B3LYP run on monoclinic Si2GeO6 in C2, monoclinic, +1.6% biaxial strain in the (001) plane finished: theoretical E_g = 7.0 eV
DFT-LDA run on chalcopyrite CuInSe2 in I-42d (remark: doubtful: it includes the strain energy of another functional's geometry) finished: E_f = -0.4 eV/atom [lab value: formation enthalpy = -200 kJ/mol]
GGA-PBEsol run on tetragonal Cs2AuSbI6 in P4/mmm, tetragonal finished: V/N = 41 Å^3/atom
vdW-DF run on ZrNbC2 in P4/mmm finished: Debye temperature (elastic) = 724.2 K
r²SCAN run on orthorhombic Al3AsSb2 in Imm2, orthorhombic finished: v_t (polycrystal) = 2.972 km/s, Debye temperature (elastic) = 327.0 K
MACE-MPA-0+D3(BJ) (machine-learned potential) run on Zr3Si3N8 in P-6 finished: bulk modulus B = 114 GPa
GGA-PBE run on CrFeO3 in R32, +0.75% biaxial strain in the (11-20) plane finished: net magnetic moment μ = 0.0 Bohr magnetons per atom
PET-MAD-S 1.6 (machine-learned potential) run on orthorhombic HfZr3O8 in Pmm2, orthorhombic, +1% uniaxial strain along [010] finished: V/N = 11 Å^3/atom
PBE+U run on BaCrSi2O7 in Cmcm finished: net magnetic moment μ = 0.2 Bohr magnetons per atom
GGA-PBE run on tetragonal LaLuAl2O6 in P4/mmm, tetragonal (remark: doubtful) finished: direction-averaged hole mass m_h (harmonic mean) = 0.883 mₑ
r²SCAN run on cubic trizinc diantimonide in Pn-3m, cubic finished: V/N = 25 Å^3/atom
PET-OMat-S (machine-learned potential) run on trigonal Ga2AlP3 in P-3m1, trigonal finished: E_f = -0.1 eV/atom